DFT results

According to r2SCAN, Np2ClF6 (space group Immm) has an absolute local spin moment on Np including SOC of 2.89 μB and a spin contribution to the total magnetic moment with SOC of 6.73 μB per formula unit.

According to r2SCAN, the 119Sn Mössbauer spectrum of scandium tin selenide (Sc₃SnSe₂) (space group Immm, No. 71) has an isomer shift at Sn nuclei (CaSnO₃ or SnO₂ standard) of 1.91 mm/s, a Mössbauer quadrupole splitting of tin of -0.23 mm/s, an electric field gradient Vzz at Sn of 2.56 ×10²¹ V/m² and a ηQ(Sn) of 0.70.

According to r2SCAN, the V-Mn-Co compound VMn₅Co₆ (space group Cmmm, No. 65) has an enthalpy of formation of -0.19 eV/atom.

At the r2SCAN level, ordered Hf₀.₅Ti₀.₅Cr₂ (space group F4̄3m, No. 216) shows a stiffness coefficient c11 of 292 GPa, a stiffness coefficient c12 of 164 GPa and a stiffness coefficient c44 of 80.6 GPa.